DFT results

Q: What does DFT-r2SCAN give for Co at the Σ11 (113)[1-10] symmetric tilt grain boundary of fcc Rh (solute swapped for a Rh atom 2.3 Å from the plane of the boundary, one per 0.84 nm² of boundary area) (remark: this method missed its lab check)?
A: The segregation energy relative to a substitutional site in bulk Rh (negative = favorable segregation) is 0.02 eV.